First-principles data

[r2SCAN-D4//ωB97X-D3(BJ)] the gas-phase dissociation AlCl3(SMe2) → AlCl3 + Me2S (remark: not checked against measurements): bond dissociation energy at 0 K = 1.30 eV
[RPBE//r2SCAN+rVV10] hydrogen-passivated silicon (110) surface, neutral In atom on Si's site, lateral cell size 1.25 nm² (remark: r2SCAN+rVV10 missed its lab check): segregation energy from the sixth atomic layer to the top atomic layer (negative if favourable) = 0.09 eV, segregation energy from the sixth atomic layer to the second atomic layer (negative if favourable) = -0.12 eV, segregation energy from the sixth atomic layer to the third atomic layer (negative if favourable) = -0.03 eV, segregation energy from the sixth atomic layer to the fourth atomic layer (negative if favourable) = -0.02 eV, segregation energy from the sixth atomic layer to the top atomic layer, with that site's H gone to the gas as ½ H2 (negative if favourable) = -0.53 eV
[LDA] antiparallel bilayer of CdI2-type CaCl2 on InSe in AbbA CbA stacking, stacking listed bottom to top, anions in uppercase, layers strained to a common in-plane lattice constant (remark: not checked against measurements): energy relative to AbbA BaC stacking = 7.01 meV per unit cell, interlayer spacing between the facing atomic planes = 2.891 Å, electrostatic potential step (vacuum above minus below) = 155.9 mV, interlayer shear mode of rigid layers = 18.5 cm-1, interlayer breathing mode of rigid layers = 32.9 cm-1
[r²SCAN] single Na interstitial in low-density amorphous SiO2, q = +1 e, averaged over the simulation cells (remark: the glass is a bond-switching model): Bader charge of Na (at the transition state of migration) = 0.94 e, net spin moment (at the transition state of migration) = 0 μB, distance from Na to its nearest atom (at the transition state of migration) = 2.43 Å, strain energy of the glass (at the transition state of migration) = 0.34 eV
[transition-state theory on ωB97M(2)//PBE0-D3(BJ)] gas-phase reaction SbH2(NH2) → SbH + NH3 (remark: not checked against measurements; the products need a change of spin): log10 of the high-pressure rate constant in s⁻¹ (200 °C) = -8.1, log10 of the high-pressure rate constant in s⁻¹ (300 °C) = -4.4, log10 of the high-pressure rate constant in s⁻¹ (400 °C) = -1.7
[r2SCAN on r2SCAN+rVV10 geometries] (101) face of alpha-cristobalite SiO2 carrying 4.9 hydroxyls per square nanometre as single silanols, O atom (in ClH3MoO3; bonded to H and Mo; donating an H bond to O) of the adsorbed product of the step O-MoCl2(OH)2* + H2O → O-MoCl(OH)3* + HCl (earlier: MoCl5 binds at O-H and loses Cl as HCl, then H2O replaces the grafted group's Cl with OH, releasing HCl (twice)), θ = 0.61 nm⁻² (remark: the product may have lower forms): Bader charge of O (ground state) = -1.11 e, Bader charge of O (with the core hole, counting its charge) = -0.74 e, adsorbate's gain of Bader electrons with the core hole (which overstates the charge transfer) = 0.21
[r²SCAN] a-InGaZnO (In:Ga:Zn = 4:1:1), Ga atom (with a share of the trapped electrons; neighbours O at 1.81, 1.87 and 1.93 Å; nearest metal In at 2.90 Å; 1.49 Å from the defect) at an O vacancy (charge 0; the missing O was bonded to 3 In and 1 Ga; nearest metals Ga at 1.5 Å, In at 1.8 Å, In at 2.3 Å, In at 2.8 Å and In at 3.8 Å) (remark: such values missed their lab check; a learned potential made the glass): quadrupole coupling C_Q of ⁷¹Ga = -20.7 MHz, field-gradient asymmetry η = 0.73
[r²SCAN] WSi2 (I4/mmm), free-standing 1.28 nm diameter [001] nanowire, 75 atoms per repeat, as W25Si50: share of the bulk's bonds lost in the ideal cut (bonds of up to 3.13 Å) = 16 %, share of undercoordinated atoms in the ideal cut = 64 %
[r2SCAN+rVV10] O-covered Ir(111) (0.25 ML, fcc sites, 2×2), C atom (bonded to 3 H and C; 3.7 Å above the adsorbate-free surface's top heavy atom) of intact adsorbed Ru(EtCp)2, θ = 0.98 nm⁻² (remark: partly dissociated, with a bond stretched by over 18%): bond length C-H = 1.09 Å, bond length C-C = 1.53 Å
[HSE06 on r2SCAN geometries] amorphous InGaZnO4 cooled from the melt at 3 K/ps, O atom (bonded to 1 In and 2 Ga at 1.83 to 2.16 Å) (the lower in coupling of 2 such), pristine structure from quench run 1 (remark: such values missed their lab check; a learned potential made the glass): quadrupole coupling C_Q of ¹⁷O = 4.31 MHz
[PBEsol] superlattice of alternating (110) layers of rock-salt MgO and BeO, 3 and 1 cation planes in turn, stress-free, space group Pm, pseudocubic axes a ≤ b (remark: the same calculation in r2SCAN+rVV10 missed its lab check): soft-mode frequency along a = 383 cm-1, soft-mode frequency along b = 383 cm-1, soft-mode frequency along c = 293 cm-1, soft-mode share of the ionic permittivity along a = 0.11, soft-mode share of the ionic permittivity along b = 0.11, soft-mode share of the ionic permittivity along c = 0.15
[r2SCAN+rVV10] monoclinic (P21/c) Hf0.5Zr0.5O2 with Ce on 6.25% of the cation sites, clamped to the polar phase's (001) plane at -3% biaxial strain, in its own lowest orientation, one quasi-random Hf15Zr15Ce2O64 cell: effective coordination number of O = 3.3, mean bond length of O = 2.114 Å
[r2SCAN + Boltzmann transport with electron-phonon scattering] B4 Ti3 (Immm, orthorhombic), cell setting with a < b < c (remark: this method missed its lab check): phonon-limited resistivity at 295 K (along a) = 8.24 μΩ cm, phonon-limited resistivity at 295 K (along b) = 16.6 μΩ cm, phonon-limited resistivity at 295 K (along c) = 18.7 μΩ cm, phonon-limited resistivity at 295 K (from the conductivity's mean over directions) = 12.8 μΩ cm, electron mean free path at 295 K, as ρλ over the phonon-limited resistivity = 11.2 nm
[optB86b-vdW] a stack of MoS2, WS2 and MoS2 (bottom to top) in AbA BcB CaC stacking, sites lettered from the bottom, anions in capitals, strained to a common lattice (remark: not checked against measurements): spacing between the facing atomic planes of layers 1 and 2 (from the bottom) = 3.056 Å, spacing between the facing atomic planes of layers 2 and 3 (from the bottom) = 3.053 Å
[r2SCAN+rVV10] polar orthorhombic HfO2 (space group 29) with cation-site Y at 12.5% and compensating O vacancies on 3.12% of the O sublattice, σ = 0, single SQS configuration, Hf28Y4O62: mean Born effective charge of Y = 3.94 e, mean Born effective charge of Hf = 5.13 e, mean Born effective charge of O = -2.57 e
[r²SCAN] monoclinic ZrO2, selenium incorporated on the oxygen sublattice, lowest formation energy configuration for each q (remark: the supercell may bias an open shell's anisotropy; not checked against measurements): lowest principal value of the elastic dipole (positive if it expands the crystal) (charge -1, Fermi level at the valence band top) = 1.3 eV, middle principal value of the elastic dipole (positive if it expands the crystal) (charge -1, Fermi level at the valence band top) = 12.7 eV, highest principal value of the elastic dipole (positive if it expands the crystal) (charge -1, Fermi level at the valence band top) = 27.2 eV